Calculated properties

formula  case  theory  remark  net W GPC at 100 °C [atoms/nm²]
thermal (plasma-free) ALD of W on W(110), WO2Cl2 + HCHO chemistry  doses: 10 Pa for 2 s then 100 Pa for 10 s, with 5 s purges  a mean-field microkinetic model on r2SCAN+rVV10//rev-vdW-DF2 (worse than guessing on published processes)  this model missed its lab check; saturation is unsure, as dense layers rebuild the surface; no growth of W, with solid WCl4 favoured; that may be false, as this functional puts deposition too far uphill  0.00